First-principles data

hexagonal TiSn (P6_3/mmc, #194) by TM -> volume per atom 21.5 A^3/atom
monoclinic In3GaBNP4 (Cm, #8) by DFT (PBEsol) -> volume per atom 18.9 A^3/atom
CuAl3 (C2/m) by BEEF-vdW -> volume per atom 15.2 A^3/atom
YRu2P2 (I4/mmm) by r2SCAN meta-GGA -> volume per atom 15.6 A^3/atom